First-principles data

We ran HSE on the Ni2Zn2Ge(10-10) surface (P-3m1, #164) (slab thickness = 3.4 Å) and found that its computed bandgap is 0.00 eV. When Ru substituting for Mn in MnSn2 (I4/mcm) (25% Ru) is calculated with PBEsol+DMFT, the maximum long-time d-shell magnetic moment in the paramagnetic phase is 3.055 μ_B and the largest unscreened (instantaneous) d-shell local moment is 3.296 μ_B. We ran PBEsol+D3 on the ordered Mg0.5Zn0.5Se(010) surface (Pmc21, #26) (slab thickness = 14.2 Å) and found that its VBM depth below vacuum is 5.86 eV. We ran GGA-PBEsol on BaCu2Te2 (Pnma, #62) and found that its V/N is 24.8 A^3/atom. When a Bi-on-Ta substitution (Bi_Ta) in Ta2Co (I4/mcm, #140) (1-in-16 replacement) is calculated with r²SCAN, the mean density of states in a window of roughly ±0.4 eV centred on EF is 0.888 states/eV per atom. When neutral Sb on the Si site (Sb_Si) in Ni9SiSb2 (P4/mmm, #123) (vs. pure elements, 48 atoms/cell) is calculated with r2SCAN+rVV10, the ΔEf is 1.48 eV. We ran r²SCAN on K4Au4Se7S (Imm2) and found that its average electron effective mass is 0.66 m0. When the BaAu2VSe4(001) surface (I222, #23) (slab thickness = 8.3 Å) is calculated with GGA-PBEsol, the computed bandgap is 0.00 eV.